## ZnInPS (R3m, no. 160)
HSE06 results
computed smallest direct band-gap energy Eg,dir: 1.70 eV

## Ag₃Ge₅P₆ (I4̄3m, no. 217)
r2SCAN results
magnetic moment: 0.00 μ_B/atom

## Li₃Ti₂O₅ (C2/m, no. 12)
r²SCAN+U results
ρ: 3.73 g/cc
signed distance to the hull of all other phases (positive above): 21 meV/atom

## Cs₂RbFeF₆(111) surface (Fm3̄m, no. 225)
r²SCAN+U results
surface energy γ: 0.35 J/m²

## RuAsTe (P2₁/c, no. 14)
r²SCAN+rVV10 results
bulk modulus B0: 136 GPa

## Y₄ON₃ (Pm3̄m, no. 221)
r²SCAN, from the Fermi surface results
average plasma frequency ωp: 4.43 eV

## GaAlSb2 (R3m)
HSE06 results
computed bandgap energy: 1.05 eV

## MnBe₃(101̄0) surface (P6₃/mmc, no. 194)
r2SCAN results
surface energy γ: 2.13 J/m²

## WMo₂O₆ (P3̄1m, no. 162)
r²SCAN+U results
ρ: 7.72 g/cc
signed distance to the hull of all other phases (positive above): 16 meV/atom

## CuSbTe₂(112̄0) surface (P3m1, no. 156)
r2SCAN results
surface energy γ: 0.22 J/m²

## SiO₂S (R3̄m, no. 166)
HSE06 results
computed smallest direct band-gap energy Eg,dir: 4.12 eV

## Cu₂Pt₂O₃ (I4₁/amd, no. 141), temperature: 300
HSE06 results
HSE06 BTE lattice thermal conductivity κL in the best-conducting direction at room temperature: 32.26 W/m·K
mean lattice contribution to the thermal conductivity at room temperature with all elements monoisotopic (Boltzmann equation, HSE06): 31.63 W/m·K
four-phonon scattering fraction for heat-carrying phonons at room temperature (BTE, HSE06): 16.3 %
phonon mean free path at 50% cumulative lattice thermal conductivity at room temperature (BTE, HSE06): 124.0 nm
aa component of the lattice thermal conductivity tensor at room temperature (phonon Boltzmann equation, DFT-HSE06): 32.26 W/m·K
lattice thermal conductivity along the b axis at room temperature from the Boltzmann transport equation with HSE06: 32.26 W/m·K